DFT results

## single N-for-O substitution in an amorphous InGaZnO4 model obtained by cooling at 3 K ps⁻¹, O site with bonds of 1.96 Å to Zn, 2.02 Å to Ga, and 2.19 and 2.26 Å to In before substitution
hybrid DFT (HSE06) results
remark: a learned potential made the glass; not checked against measurements, and a related check on crystals missed; a single hole may be bound too weakly; one site in one model
correlation energy U: -0.45 eV